Calculated properties

cubic Na3SeF in Pm-3m, no. 221 by DFT (LDA) -> formation enthalpy -1.8 eV per atom
monoclinic SrH2CaO2BrCl in Cm, no. 8, constrained to the SrH2PbO2BrCl lattice by AM05 -> theoretical direct band gap 4.394 eV
t-ZrO2, uniaxial [100] strain of +2% by hybrid DFT (HSE06) -> theoretical direct band gap 5.704 eV [experiment: ZrO2 (tetragonal, P42/nmc): smallest direct gap = 5.87 eV (film, nanostructure, 5 nm layers in Al2O3 nanolaminate, Al2O3 absorption subtracted, optical transmission and reflection)]
monoclinic MnCaS2O8 in C2/m, no. 12, constrained to the CaCoS2O8 lattice by DFT (r2SCAN) -> theoretical energy band gap 3.5 eV
trigonal Hg3SSe2 in P3m1, no. 156 by revM11 -> theoretical direct band gap 3.975 eV
tetragonal HfGe2SiO8 in I-4m2, no. 119 by DFT-PBEsol -> minimum optical phonon frequency ω_min at the Γ point (imaginary modes negative) 107.3 cm^-1, direction-averaged optical dielectric constant 4.650, κL along the c axis at 300 K 2.136 W/m·K, long-wavelength index of refraction (isotropic average) 2.156
ZnHg3TeSe3 in Cm by DFT (LDA) -> minimum optical phonon frequency ω_min at the Γ point (imaginary modes negative) 23.34 cm^-1
W2AlInO8 in Cm by TM -> cell volume per atom 11 A^3/atom
NbBrCl in P3m1 by r²SCAN+D3(BJ) (remark: doubtful: the cells may be in different spin or electronic states, so their differences needn't come from the stated change) -> formation enthalpy -1.1 eV per atom
monoclinic FeRbSe2 in C2/c, no. 15, (010)-plane biaxial strain: -0.8% by hybrid DFT (HSE06) -> net spin moment 0.0 Bohr magnetons per atom
YAg2Zn2 in I4/mmm, +2.4% biaxial strain in the (110) plane, other dimensions held by r²SCAN+D3(BJ)-ATM+SOC -> density of states N(E) averaged over approximately EF ± 0.2 eV 0.507 states/eV per atom
monoclinic Ba6Se3TeS2 in C2/m, no. 12 by WC -> directionally averaged hole effective mass (harmonic mean) 0.427 m0
orthorhombic Co2NbZr2 in Immm, no. 71, (001)-plane biaxial strain: +2.4% by hybrid DFT (HSE06) -> density of states N(E) averaged over approximately EF ± 0.2 eV 0.592 states/eV per atom, strain energy 16.27 meV per atom, ⟨σ∥⟩ (tension positive) 6.484 GPa
orthorhombic Al2CoY in Cmcm, no. 63, uniaxial [100] strain of +0.5% by r²SCAN+SOC -> cell volume per atom 18 A^3/atom
monoclinic ZrHfS3Se in Pm, no. 6 by optB88-vdW -> theoretical energy band gap 0.8 eV
hexagonal InAu5 in P-6m2, no. 187 by PET-MAD-S 1.6 (machine-learned potential) -> minimum optical phonon frequency ω_min at the Γ point (imaginary modes negative) 29.62 cm^-1
monoclinic LaNa2SbTe4 in P2/m, no. 10 by PET-OMat-S (machine-learned potential) -> minimum optical phonon frequency ω_min at the Γ point (imaginary modes negative) 32.72 cm^-1
monoclinic TaBiO4 in P2/c, no. 13 by DFT (r2SCAN) -> avg. distance from Ta to its 6 NNs 2.008 angstrom
monoclinic HgMn3Te4 in Pm, no. 6 by SevenNet-l3i5 (machine-learned potential) (remark: not the ground state) -> GH 10.85 GPa, E_VRH 29.38 GPa, Poisson's ratio νH in the Hill approximation 0.354, longitudinal sound speed in the polycrystalline material 2.983 km s⁻¹, transverse wave speed cT in a polycrystalline solid 1.419 km s⁻¹, elastic-constant Debye temperature TD 147.1 K
Cd5HgS4Se2 in P3m1 by B3PW91 -> theoretical direct band gap 1.706 eV
VFeF6 in R-3, +1% biaxial strain in the (0001) plane by DFT (r2SCAN) (remark: without LO-TO splitting) -> highest Γ-point phonon frequency 552 cm^-1
rhombohedral Sn2GeSi2 in R-3m, no. 166, (0001)-plane biaxial strain: +1.6% by DFT (r2SCAN) (remark: without LO-TO splitting) -> highest Γ-point phonon frequency 396 cm^-1
trigonal CdMg2O3 in P-3m1, no. 164, (10-10)-plane biaxial strain: +0.8% by mBEEF -> strain energy 1.201 meV per atom, ⟨σ∥⟩ (tension positive) 2.540 GPa
cubic InRu2Nb in Fm-3m, no. 225 by rev-vdW-DF2 -> density of states N(E) averaged over approximately EF ± 0.2 eV 0.113 states/eV per atom
tetragonal Fe5MnP in P4/mmm, no. 123 by DFT-PBEsol (remark: doubtful) -> cell volume per atom 11 A^3/atom
tetragonal Cu2AgAsTe4 in I-42m, no. 121, (001)-plane biaxial strain: -0.8% by r²SCAN+D3(BJ) -> cell volume per atom 27 A^3/atom
Zr2SnS2Se4 in P3m1, on the lattice of Zr2TiS2Se4 by rVV10 -> theoretical energy band gap 0.0 eV
trigonal AlIn2P2As in P3m1, no. 156 by DFT-PBEsol -> transverse wave speed cT in a polycrystalline solid 2.774 km s⁻¹, elastic-constant Debye temperature TD 317.0 K
tetragonal AgLa2Sr in P4mm, no. 99 by hybrid DFT (HSE06) -> theoretical energy band gap 0.0 eV
trigonal Mo2TiSe6 in P3m1, no. 156, (0001)-plane biaxial strain: -1% by HSE06+D3(BJ) -> cell volume per atom 19 A^3/atom
rhombohedral VS2 in R-3m, no. 166 by r²SCAN+rVV10 -> net spin moment 0.3 Bohr magnetons per atom
monoclinic Ga2Li2S2TeSe in C2, no. 5 by r²SCAN-L -> directionally averaged hole effective mass (harmonic mean) 0.544 m0